crystal & symmetry & theory & lowest optical phonon at the zone centre (negative if imaginary) [cm⁻¹] \\
\hline
Nb3ZnIn2 & P4/mmm & PET-MAD-S 1.6 (machine-learned potential) & 64.66 \\
La$_{2}$Ag$_{3}$AlSn$_{4}$ & P$\bar{4}$m2, tetragonal & PET-OMAD-S (machine-learned potential) & -45.74 \\
Al2SeS & Cm & PET-OMat-S+D3(BJ) (machine-learned potential) & 134.8 \\
HfZr$_{3}$Sb$_{2}$P$_{2}$ & P3m1, trigonal & PET-OMAD-S (machine-learned potential) & 87.32 \\